crystal	case	theory	remark	distance between the attacked Si and the S of the molecule [angstrom]
amorphous hydrogenated silicon carbide (a-SiC:H) containing 42 at.% hydrogen (Si40C44H60 model)	reaction Si-H + H2S → Si-SH + H2 of one molecule with one Si-H bond, at one 1.51 Å bond picked as typical, with the attacked Si bonded to 1 H and 3 C, and the leaving H to 1 Si, in the product	r2SCAN+rVV10	the glass is a bond-switching model	2.20